{"compound": "melt-quenched amorphous InGaZnO₄ (quench rate 270 K/ps)", "system": "O vacancy (charge +1; the missing O was bonded to 2 In and 1 Ga; nearest metals In at 1.1 Å, In at 2.4 Å, Ga at 2.9 Å, Ga at 3.3 Å and Zn at 3.7 Å)", "method": "HSE", "remark": "not checked against measurements; a learned potential made the glass; the structure isn't a minimum in HSE06", "energy relative to the average of the two neighboring charge states (positive if this form is never stable) [eV]": 0.78}
{"compound": "hydroxylated α-cristobalite SiO₂(101) (single silanols, 4.9 OH/nm²)", "system": "band of the O-C stretch of CH3 bonded to O (the higher in wavenumber of 2 such; 2 modes per cell) at the reacting site after the step Hf-O-H* + Ti(OMe)4 → Hf-O-Ti(OMe)3* + MeOH (earlier: HfCl4 binds at O-H and loses Cl as HCl, then H2O replaces the grafted group's Cl with OH, releasing HCl (three times)), 1.6 nm² cell", "method": "GGA-PBEsol", "remark": "not checked against measurements; the product may have lower forms", "surface-normal component of the infrared intensity per cell [km/mol]": 250}
{"compound": "ligand redistribution SiH₂(CH₃)₂(g) + BH₃(g) → SiH₃CH₃(g) + BH₂CH₃(g)", "method": "transition-state theory with Eckart tunneling on PW6B95-D3(BJ)//ωB97X-D3(BJ)", "remark": "not checked against measurements", "log₁₀[k_∞(100 °C)/(cm³ molec⁻¹ s⁻¹)]": -19.6, "log₁₀[k_∞(200 °C)/(cm³ molec⁻¹ s⁻¹)]": -18.3, "log₁₀[k_∞(300 °C)/(cm³ molec⁻¹ s⁻¹)]": -17.4, "log₁₀[k_∞(400 °C)/(cm³ molec⁻¹ s⁻¹)]": -16.8}
{"compound": "SiH₄/PtSi(011) (b < a < c setting, Si-terminated) with 15.8 Si/nm² preadsorbed", "system": "1.58 nm² cell", "method": "rev-vdW-DF2", "remark": "the search may have missed a lower arrangement of the layer", "longest Si–H bond in the adsorbed species [Å]": 1.50}
{"compound": "6L WS₂ (AbA BcB AbA BcB CaC AbA)", "system": "sites lettered from the bottom, anions in capitals", "method": "r2SCAN+rVV10", "remark": "not checked against measurements", "fraction of the VBM state localized on layer 6 from the bottom [%]": 12, "CBM energy at 0.53 of the distance from Γ to K, referenced to the top-surface vacuum level [eV]": -4.194, "layer 1 character of the conduction-band minimum (bottom layer = 1) [%]": 10, "layer 2 character of the conduction-band minimum (bottom layer = 1) [%]": 22, "layer 3 character of the conduction-band minimum (bottom layer = 1) [%]": 38, "layer 4 character of the conduction-band minimum (bottom layer = 1) [%]": 22}
{"compound": "AlSb (F-43m) at a substitutional Ge doping level of 5.4×10²⁰ cm⁻³ (Sb-site dopant fraction x = 3.12%)", "system": "periodic array of neutral dopants, at the undoped r2SCAN+rVV10 lattice, no spin-orbit coupling", "method": "HSE06 on r2SCAN geometries", "remark": "not checked against measurements", "Fermi energy measured down from the top of the valence band in the dopant-free host with as many holes and a uniform neutralizing background [eV]": 0.180}
{"compound": "thermal ALD of Ni₂Al₃ on Al-terminated Ni₂Al₃(101̄1) using Ni(CH₂CHCH₂)₂, AlCl₃ and H₂ in sequence", "system": "doses: 10 Pa for 2 s then 100 Pa for 10 s then 100 Pa for 10 s, with 5 s purges", "method": "a mean-field microkinetic model on rev-vdW-DF2 (worse than guessing on published processes)", "remark": "this model missed its lab check; growth from the precursor alone may be false; the precursor already loosens a ligand as it lands; the model has no sink for the precursor's carbon, so any that stays limits growth; saturation is unsure, as dense layers rebuild the surface; no growth of Ni2Al3, with solid C favoured; that may be false, as this functional puts deposition too far uphill; not yet steady", "net growth per cycle of aluminum at a deposition temperature of 200 °C [atoms/nm²]": 0.00, "net growth per cycle of nickel at a deposition temperature of 200 °C [atoms/nm²]": 0.021, "net growth per cycle of aluminum at a deposition temperature of 300 °C [atoms/nm²]": 0.00, "net growth per cycle of nickel at a deposition temperature of 300 °C [atoms/nm²]": 0.0080}
{"compound": "amorphous oxide with a metal composition of In:Ga:Zn = 5:1:6", "system": "O atom (of a hydroxyl; neighbours Zn at 2.04 Å (which has 4 O), Zn at 2.22 Å (5 O), In at 2.52 Å (6 O); H at 0.970 Å; 0.97 Å from the defect) at interstitial H (charge +1; as a hydroxyl; nearest metals Zn at 2.4 Å, Ga at 2.6 Å, Zn at 2.6 Å, Zn at 2.7 Å and In at 2.8 Å)", "method": "r2SCAN ΔSCF", "remark": "a learned potential made the glass; without the cell's charged background, about 0.2 eV higher per unit of positive charge", "O 1s XPS binding energy shift vs. the mean over O atoms in the defect-free film [eV]": 1.53}
{"compound": "aqueous reaction with reactants Br₂ and Zn(OH)(SeH)(H₂O)₂ and products ZnBr(OH)(H₂O)₂ and SeHBr", "system": "undissociated molecules at 1 mol/L in pure water, no explicit solvent", "method": "ωB97M-V/C-PCM//B3LYP-D4", "remark": "checked against only a few measurements", "Gibbs free energy of reaction at 25 °C [kJ/mol]": -115.6}
{"compound": "pristine Mo(110) slab", "system": "band of the wag of H bonded to Mo and Si (one mode per cell) at the reacting site before the step SiH2* → SiH* + H* (earlier: SiH4 dissociates at its bond to H, then the fragment gives H to the face), 1.1 nm² cell", "method": "GGA-PBEsol", "remark": "not checked against measurements", "surface-normal component of the infrared intensity per cell [km/mol]": 0.0}
{"compound": "amorphous oxide with a metal composition of In:Ga:Zn = 1:4:1", "system": "O atom (bonded to 3 Ga; 2.82 Å from the defect) at an O vacancy with one H 2.6 Å away (charge -1; as H on metal; the missing O was bonded to 1 In and 2 Ga; the metals nearest to the vacant site are Ga at 1.4 Å, In at 1.9 Å, Ga at 2.1 Å, Zn at 3.1 Å and Ga at 3.4 Å)", "method": "LAK on r2SCAN geometries", "remark": "such values missed their lab check; a learned potential made the glass; metals trap two of the electrons, and in HSE06 such forms are almost never as stable as charge +1", "C_Q (e²qQ/h) of ¹⁷O [MHz]": 4.52}
{"compound": "Pd(111) surface carrying 1.3 adsorbed fluorine atoms per nm², with no termination before adsorption", "system": "reaction F(g) → F(surface), 0.79 nm² cell", "method": "RPBE//r2SCAN+rVV10", "remark": "r2SCAN+rVV10 missed its lab check; its electronic state is in doubt; r2SCAN+rVV10's magnetism here may be an artefact", "cumulative average reaction energy up to this coverage, starting from zero [eV]": -2.74}
{"compound": "cubic cobalt", "space_group": "Fm3̄m", "system": "Ti_Co + O_i defect complex, 108-site supercell", "method": "RPBE on rescaled r2SCAN geometries", "remark": "not checked against measurements; only an order of magnitude, with no vibrational entropy", "equilibrium log₁₀[c_pair/(c_1 c_2)] in dilute solution at 100 °C (c_1 and c_2 for unpaired atoms, all concentrations per host atom)": 11.8, "equilibrium log₁₀[c_pair/(c_1 c_2)] in dilute solution at 400 °C (c_1 and c_2 for unpaired atoms, all concentrations per host atom)": 6.9}
{"compound": "clean h-La₂O₃(0001) surface", "system": "surface O atom (bonded to 4 La; 1.0 Å below the adsorbate-free surface's top heavy atom) beside reacted acetylacetone (enol) (split into C5H7O2 (on La) and H (on O)), coverage 0.83 per nm²", "method": "PBEsol ΔSCF on r2SCAN+rVV10 geometries", "remark": "its lab check passed, but had no case like this; other products may be lower; a little less sure, as it converged slowly", "E_B(O 1s) (adsorbate-free surface E_vac = 0, calibrated to one experimental line) [eV]": 533.29}
{"compound": "(0001) surface of β-Si₃N₄ bearing 6.0 NH₂ and 6.0 NH per square nanometer", "system": "band of the antisymmetric deformation of CH3 bonded to O (4 modes per cell) at the reacting site after the step N-H* + Si(nPr)(OMe)3 → N-Si(nPr)(OMe)2* + MeOH, 1.5 nm² cell", "method": "r2SCAN+rVV10", "remark": "not checked against measurements; the product may have lower forms", "surface-normal component of the infrared intensity per cell [km/mol]": 4.5}
{"compound": "W2C", "space_group": "P-31m", "system": "interstitial Cl, most stable site, Cl next to 8 C and 6 W", "method": "r²SCAN", "smallest ħω of the three localized Cl modes in a rigid host lattice [meV]": 31, "intermediate ħω of the three localized Cl modes in a rigid host lattice [meV]": 31, "highest vibrational mode energy ħω of Cl (host atoms fixed) [meV]": 38}
{"compound": "metal-insulator-metal stack (amorphous Al₂O₃, TiN(001) electrodes, O excess of 5.2 atoms/nm²)", "system": "Ti atom (bonded to 6 N at 1.77 to 2.41 Å; bonded to the added N; in the electrode's outer plane) at N on O's site (1.9 Å into the amorphous Al2O3 from the electrode's outer plane) in a stack", "method": "r2SCAN ΔSCF", "remark": "atoms' shifts narrowly missed their lab check; one small model of the interface; the stack has a lower, rebuilt form", "Ti 2p3/2 core-electron binding energy (CEBE) from the Fermi level, with one-line calibration to experiment [eV]": 455.38, "Ti 2p CLS vs. the average BE in the defect-free electrode interior [eV]": 0.34}
{"compound": "Y-doped monoclinic Hf₀.₂₅Zr₀.₇₅O₂ (P21/c) with Y on 6.25% of cation sites and charge-compensating vacancies on 1.56% of O sites", "system": "stress-free, one quasi-random Zr23Hf7Y2O63 cell", "method": "r2SCAN+rVV10", "effective coordination of Y atoms": 6.8, "mean bond length at Y sites [Å]": 2.268, "effective coordination of Zr atoms": 6.6, "mean bond length at Zr sites [Å]": 2.138, "effective coordination of Hf atoms": 6.6, "mean bond length at Hf sites [Å]": 2.124}
{"compound": "Ga₂O₃ (amorphous)", "system": "reaction Ga-O + HF → Ga-F + H-O of one molecule with one Ga-O bond, at one 1.78 Å bond picked for a low product, with the attacked Ga bonded to 4 O, and the leaving O to 2 Ga at an angle of 140° to the bond, in the product", "method": "r2SCAN+rVV10", "remark": "a learned potential made the glass; other bonds change too; the molecule falls apart with no barrier; the attacked bond doesn't fully break", "Ga–O distance (attacked atom to leaving atom) [Å]": 1.93, "distance of the molecule's fluorine atom from the attacked gallium atom [Å]": 1.92, "distance of the transferred hydrogen atom from the molecule's fluorine atom [Å]": 2.09, "separation between the departing oxygen and the hydrogen being transferred [Å]": 0.99}
{"compound": "WN", "space_group": "Pm-3m", "system": "He trapped at a vacancy of W", "method": "PBEsol on rescaled r2SCAN geometries", "remark": "not checked against measurements", "log₁₀ c_v for 50% He trapping at 100 °C (c_v in vacancies per host atom)": -3.5, "log₁₀ c_v for 50% He trapping at 400 °C (c_v in vacancies per host atom)": -2.4, "log₁₀ c_v for 50% He trapping at 800 °C (c_v in vacancies per host atom)": -1.9}
{"compound": "clean α-Al₂O₃(11̄02)", "system": "surface Al atom (bonded to 5 O, and to N of the adsorbate; 0.2 Å below the adsorbate-free surface's top heavy atom) beside intact adsorbed aniline, coverage 0.82 per nm²", "method": "HSE06 ΔSCF on r2SCAN+rVV10 geometries", "remark": "its calibration, in a metal, may not carry over", "E_B(Al 2p3/2) (adsorbate-free surface E_vac = 0, calibrated to one experimental line) [eV]": 79.06}
{"compound": "a parallel bilayer of GaSe in AbbA BccB stacking", "system": "under a vertical pressure of 8 GPa, sites lettered from the bottom, anions in capitals", "method": "HSE06 on r2SCAN+rVV10 geometries", "remark": "not checked against measurements", "valence-band maximum (VBM) energy referenced to the upper vacuum level, at a fraction 0.14 of the path from Γ to K [eV]": -5.534, "fraction of the VBM state localized on layer 1 from the bottom [%]": 49, "fraction of the VBM state localized on layer 2 from the bottom [%]": 51, "E_C(M) − E_vac,top [eV]": -3.563, "layer 1 character of the conduction-band minimum (bottom layer = 1) [%]": 52, "layer 2 character of the conduction-band minimum (bottom layer = 1) [%]": 48}
{"compound": "bixbyite indium oxide", "space_group": "Ia3̄", "system": "complex formed by Zn replacing In and Al replacing In, charge 0, spin 1/2, on the In site with 6 O at a mean 2.18 Å and the In site with 6 O at a mean 2.19 Å, about C1 symmetry, nucleus: Al with 6 O at 1.91 to 2.02 Å, part of the defect, 1.99 Å from the atom with the most spin", "method": "PBEsol on HSE06 geometries", "remark": "a lower, rearranged state exists; the isotropic part lacks core polarization", "²⁷Al isotropic hyperfine coupling constant [MHz]": -17.5, "²⁷Al dipolar hyperfine coupling b (A_∥ = a_iso + 2b) [MHz]": 0.56}
{"compound": "cuprite cuprous oxide", "system": "complex formed by Na replacing Cu and Na replacing Cu, charge 0, atom: Na with 4 O at 2.20 to 2.38 Å and 3 Cu at 2.64 to 2.79 Å, part of the defect", "method": "HSE06 ΔSCF on r2SCAN geometries", "remark": "such values missed their lab check, which had only other elements", "Na 1s XPS chemical shift vs. Na on the Cu site (q = 0) [eV]": -0.03}